{"compound": "tetragonal Co4Cd", "space_group": "No. 87", "method": "DFT-r2SCAN", "volume [Å³/atom]": 12.7}
{"compound": "orthorhombic Ra2WO5", "space_group": "No. 62", "method": "r2SCAN+rVV10", "density [g/cm³]": 9.27, "energy above competing phases [meV/atom]": -32, "cohesive energy [eV/atom]": 6.18}
{"compound": "monoclinic Sr5Ga6O14", "space_group": "No. 14", "method": "DFT-HSE06", "calculated least direct gap [eV]": 4.81}
{"compound": "cubic ordered GaAs0.875P0.125", "space_group": "No. 216", "system": "neutral Ga vacancy defect (VGa)", "method": "DFT-r2SCAN", "change of the net moment by a vacancy [μB]": 0.00}
{"compound": "tetragonal K4TeO5(100) surface", "space_group": "No. 136", "method": "DFT-r2SCAN", "ionization energy [eV]": 3.68}
{"compound": "orthorhombic TlPSe2S", "space_group": "No. 71", "method": "DFT-HSE06", "net magnetic moment [μB/atom]": 0.00}
{"compound": "orthorhombic YGe2", "space_group": "No. 65", "system": "dilute-limit In incorporation", "method": "DFT-r2SCAN", "heat of solution of In [eV]": -0.01, "heat of solution of In at saturation [eV]": -0.01, "change of volume by one atom of In [Å³]": 3.0}
{"compound": "beta-TiCu4", "system": "no spin", "method": "DFT-r2SCAN", "volume [Å³/atom]": 12.3}
{"compound": "monoclinic Ca2RhIrO6", "space_group": "No. 14", "method": "DFT-r2SCAN", "density [g/cm³]": 6.88, "energy above competing phases [meV/atom]": 25, "cohesive energy [eV/atom]": 5.28, "states at Fermi level [per eV per atom]": 0.23}
{"compound": "BaThO3", "space_group": "Pnma", "method": "DFT-r2SCAN", "density [g/cm³]": 7.58, "energy above competing phases [meV/atom]": 10, "cohesive energy [eV/atom]": 6.93, "measured": "BaThO3 (perovskite type): density = 7.68 g/cm³ (X-ray cell volume)"}
{"compound": "cubic Ti3InN", "space_group": "No. 221", "method": "r2SCAN+rVV10", "largest atomic moment [μB]": 0.37, "magnetisation [T]": 0.00, "size of the spin polarisation at Fermi level [%]": 0.00, "lead of parallel spins over the best other order [meV per magnetic atom]": -13}
{"compound": "tetragonal Cs3Ta(O2)4(310) surface", "space_group": "No. 121", "method": "DFT-r2SCAN", "surface energy [J/m2]": 0.32}
{"compound": "HfNbGe", "space_group": "I4/mmm", "method": "DFT-PBEsol", "bulk modulus [GPa]": 161}
{"compound": "scheelite-type LaAsO4", "method": "DFT-HSE06", "calculated band gap [eV]": 6.32}
{"compound": "trigonal Ag5Pb2O6(10-10) surface", "space_group": "No. 162", "method": "DFT-r2SCAN", "adsorption energy of H2O by r2SCAN [eV]": -0.86, "adsorption energy of NH3 by r2SCAN [eV]": -1.03, "adsorption energy of H2O less that of NH3 by r2SCAN [eV]": 0.162}
{"compound": "monoclinic Hf8C3N2", "space_group": "No. 12", "method": "DFT-r2SCAN", "formation energy [eV/atom]": -1.15}